compound & space group & system & functional & remark & calculated energy gap [eV] & lab value \\
\hline
rhombohedral LaCuGa$_{2}$ intermetallic & R$\bar{3}$m, No. 166 & - & HSE12s & - & 0.00 & - \\
orthorhombic VRuCoPt intermetallic & Pmmm, No. 47 & - & HSE06 hybrid DFT & - & 0.00 & - \\
tetragonal Ta$_{4}$Mo intermetallic & I4/m, No. 87 & - & r²SCAN+rVV10 & - & 0.00 & - \\
tetragonal beryllium cadmium telluride (Be$_{4}$CdTe$_{5}$) & I$\bar{4}$m2, No. 119 & -1.6% [001] uniaxial strain & M11-L & - & 2.47 & - \\
Nb2Pt & I4/mcm & at 12 GPa & HSE06 hybrid DFT & - & 0.00 & Nb2Pt (P42/mnm) at ambient pressure: band gap 0 eV (a metal, no gap) \\
monoclinic Pd$_{2}$PtSn$_{4}$ intermetallic & C2/m, No. 12 & - & r²SCAN+SOC & - & 0.00 & - \\
tetragonal CoAu$_{3}$ intermetallic & P4/mmm, No. 123 & - & HSE12s & not the ground state & 0.00 & - \\
cubic HfRhCuAl intermetallic & F$\bar{4}$3m, No. 216 & - & r²SCAN+SOC & - & 0.00 & - \\
wurtzite beryllium sulphide & - & - & GLLB-SC & - & 5.72 & BeS (F-43m): band gap 5.5 eV \\
monoclinic SrAl$_{4}$O$_{7}$ (strontium dialuminate) & C2/c, No. 15 & +1% (001) biaxial strain & PBEsol+D3(BJ) & - & 3.67 & SrAl4O7 (C2/c): optical gap 5.11 eV (powder, doped with 15% Dy3+, combustion synthesis, UV absorption) \\
orthorhombic ordered In$_{0.5}$Al$_{0.5}$P$_{0.25}$As$_{0.75}$ & Pmm2, No. 25 & - & r2SCAN meta-GGA & - & 1.40 & - \\
18R-zinc sulphide & - & - & HSE12 & - & 3.76 & ZnS (sphalerite, F-43m): band gap 3.8 eV (p-type) \\
tetragonal HfTaMo$_{2}$ intermetallic & P4/mmm, No. 123 & - & r2SCAN meta-GGA & - & 0.00 & - \\
trigonal Ge$_{2}$Si & P$\bar{3}$m1, No. 164 & under biaxial strain of +1.5% in the (0001) plane, other dimensions fixed & MS2 & - & 0.72 & - \\
tetragonal barium iridium silicide (BaIr$_{2}$Si$_{2}$) & I4/mmm, No. 139 & - & HSE06 hybrid DFT & - & 0.00 & - \\
triclinic ordered Ge$_{0.5}$SiSn$_{0.5}$PbC$_{2}$ & P1, No. 1 & +1% strain along the [001] axis, no transverse cell relaxation & HSE06 hybrid DFT & - & 1.10 & - \\
HfV2PtS8 & C2/m & - & vdW-DF-cx & - & 0.00 & - \\
2-MnP4 & P-1 & +2% biaxial strain in the (010) plane, other dimensions held & DD-RSH-CAM & - & 1.65 & unstrained MnP4 (monoclinic 8-layer (8L), C2/c): band gap 0.28 eV (single crystal, thermal gap, twice the resistivity activation energy, resistivity vs temperature) \\
HfPdZn2 & P4/mmm & - & HISS & - & 0.00 & - \\
cubic MgZn$_{2}$Ir intermetallic & Fm$\bar{3}$m, No. 225 & - & r²SCAN+SOC & - & 0.00 & - \\
half-Heusler NbRuSb & F-43m & -2.4% biaxial strain in the (001) plane & HSEsol & - & 0.85 & - \\
hexagonal BaPdSn intermetallic & P6$_{3}$/mmc, No. 194 & fixed BaCuSn cell & HSEsol+SOC & - & 0.00 & - \\
tetragonal Ti$_{2}$Co intermetallic & I4/mcm, No. 140 & fixed Zr$_{2}$Co cell & BEEF-vdW & - & 0.00 & unstrained Ti2Co (Fd-3m): band gap 0 eV (a metal, no gap) \\
hexagonal scandium indium oxide (ScIn$_{3}$O$_{6}$) & P$\bar{6}$m2, No. 187 & - & HSE06 hybrid DFT & - & 2.84 & - \\